Simulation summary

Crystal	Symmetry	Case	Theory	Remark	Result
HZO	#7	magnesium–hydrogen complex (Mg_Hf–H_i), total magnetic moment 1 μB for q = 0 and 0 μB for q = -1, metastable configuration at q = 0	hybrid DFT (HSE06)	one charge is never the lowest (negative U); the host also self-traps holes; such energies were too low in their lab check	vertical photoionization energy for hole emission from charge state 0 2.53 eV
anatase titania	-	iron dopant on a titanium site (FeTi), net spin moment: 4 μB for charge 0, 5 μB for charge -1	hybrid DFT (HSE06)	the host also self-traps holes; such energies were too low in their lab check	vertical photoionization energy for hole emission from charge state 0 2.33 eV
cubic Y2O3	Ia-3	Ge on Y's site, on the Y site with 6 O neighbours at a mean 2.28 Å, net spin 0 μB at charge -1 and 1 μB at charge -2, in a metastable form at charge -1	DFT (r2SCAN)	such energies were too low in their lab check	vertical photoionization energy for electron emission from charge state -2 1.97 eV